First-principles data

r²SCAN+rVV10 run on C₁₀H₈CuN₂O₆PV (P-1) finished: C11 = 50.9 GPa, C12 = 15.1 GPa, C13 = 19.6 GPa, C22 = 41.6 GPa, C23 = 13.3 GPa, C33 = 29.8 GPa